With r2SCAN, we obtain for Ba₃Rh₂In₂ (Pbcm, no. 57) an EFG tensor eigenvalue Vzz for Rh of 7.04 ×10²¹ V/m² and an asymmetry parameter η of the Rh EFG tensor of 0.81.

Calculations on Y₄MnSe₇ (Cm, no. 8) with r²SCAN+rVV10 yield an EFG tensor eigenvalue Vzz for Mn of -1.87 ×10²¹ V/m², an asymmetry parameter η of the Mn EFG tensor of 0.18, an absolute value of eQV_zz/h at the manganese nucleus of 14.9 MHz and a maximum manganese nuclear quadrupole resonance (NQR) frequency of 4.44 MHz.